Calculated properties

* antiperovskite Ni3InN, species: N2: r2SCAN average energy required to remove all N2 0.49 eV per molecule, maximum mass loss as N2 4.6 %